Ti5Ir in Cmmm
functional: r2SCAN
density of electronic states g(E) within roughly 0.2 eV on either side of the Fermi level: 1.470 states/eV per atom

Y3ZnCd2In6 in C2/m
functional: LDA
density of electronic states g(E) within roughly 0.4 eV on either side of the Fermi level: 0.390 states/eV per atom

Sr2In2O5 in C2/m
functional: PBEsol
polycrystalline shear modulus in the Voigt-Reuss-Hill approximation: 48.96 GPa
aggregate Young's modulus Y (VRH): 129.5 GPa
Poisson's ratio (Voigt–Reuss–Hill average): 0.323
polycrystalline longitudinal elastic wave velocity v_l: 5.537 km s⁻¹
polycrystalline transverse sound velocity: 2.834 km s⁻¹

Al2Se3 in Cc
functional: r²SCAN+rVV10
ΔE_f: -0.99 eV atom⁻¹
expt.: formation enthalpy = -566.9 kJ/mol (monoclinic, 298.15 K)